Simulation summary

PBEsol predicts that Cd3MgTe4 in No. 215 has a volume of 34.0 Å³/atom.